Computed values

[HSE06 (VASP, on a learned potential's structure, mesh: 2)] B hopping along Si⁰-Si²⁺-O at a thick rough Si(001)/SiO2 interface, model C (entry 34: Si-Si 2.36 Å, Si-O-Si 138°): energy change in the hop = -1.41 eV
[HSE06 (CP2K, on a learned potential's structure, auxiliary basis: admm-tz2p)] P atom moving along an interfacial Si(III)-O-Si(III) unit in Si(110)/SiO2 (structure C, across site 19, Si-O-Si = 138°): energy change in the hop = -0.02 eV
[HSE06 (CP2K, on a learned potential's structure)] interfacial Si diffusion step along Si(I)-Si(I)-O in SiO2 on Si(110) with -0.1% applied strain (structure A, entry 61, 2.31 Å Si-Si bond, 150° Si-O-Si angle): energy change in the hop = -2.18 eV
[HSE06] elementary carbon diffusion step from O past Hf in the Si(IV) position to NH in the O position at the interface of SiO2 with (110)-oriented silicon (structural model A, site 11, Si-O-Si bridges of 131° and 134°): energy change in the hop = -2.03 eV
[HSE06] H migration in the +1 charge state along the Si⁰–Si²⁺–O path at the Si(001)/SiO2 interface under +1.0% strain (model A, entry 12, Si–Si distance 2.33 Å, Si–O–Si angle 138°): energy change in the hop = -0.09 eV
[HSE06 (CP2K, on a learned potential's structure, auxiliary basis: admm-tz2p, spin orbit: False)] Pb diffusion hop along the Si⁰–Ge–O pathway, with Ge on the Si³⁺ site, in Si(001)/SiO2 interface model A at a strain of +2.5% (entry 1: Si–Si = 2.39 Å, ∠Si–O–Si = 118°): energy change in the hop = -1.00 eV
[HSE06 (VASP, on relaxed structures, arrangements: 3, cutoff ev: 600, fock grid: Normal, force limit: 0.015)] O hopping along O-Si⁴⁺-O in amorphous SiO2, model E (around 1: Si-O-Si 112° and 160°): energy change in the hop = -0.260 eV
[HSE06] Si hopping along Si⁴⁺-S(for O)-Si⁴⁺ in amorphous SiO2, model A (across 9: Si-O-Si 128°) at -3.9% strain with charge +1: energy change in the hop = 0.380 eV
[HSE06 (VASP, on a learned potential's structure)] lithium diffusion via the O–Si⁴⁺–O path around site 22 (∠Si–O–Si = 150° and 152°) in Si(001)/SiO2 interface model B with a net charge of +1: energy change in the hop = -0.550 eV
[HSE06 (VASP, on relaxed structures, arrangements: 3)] Se jump along Si(0)-Si(2+)-O in model A of the SiO2/Si(001) interface (entry 30, with Si-Si bond length 2.39 Å and Si-O-Si bond angle 141°): energy change in the hop = 0.960 eV
[HSE06] Sb migration along the Si⁰–Si³⁺–O path at the Si(001)/SiO2 interface (model A, entry 5, Si–Si = 2.33 Å, Si–O–Si = 131°) (remark: the structure didn't stay intact): energy change in the hop = 1.68 eV
[r2SCAN (CP2K, relaxed, spin orbit: False)] As hopping along Si⁰-Si²⁺-O at a Si(001)/SiO2 interface, model A (entry 8: Si-Si 2.39 Å, Si-O-Si 136°): energy change in the hop = 1.64 eV
[HSE06] Se migration along Si⁴⁺-O-Al (Al substituting for Si⁴⁺) in amorphous SiO2 (model A, bridge 1, Si-O-Si angle 119°) under -2.1% strain in the -1 charge state: energy change in the hop = -0.430 eV
[r2SCAN (CP2K, relaxed, spin orbit: False)] germanium migrating across the O–Si(IV)–O unit around site 30 in SiO2 glass (model A, 127° and 132° Si–O–Si bridges): energy change in the hop = 1.42 eV
[HSE06] a-SiO2 model C with Po migrating around site 38 along O-Si(IV)-O (Si-O-Si = 127° and 138°): energy change in the hop = -2.84 eV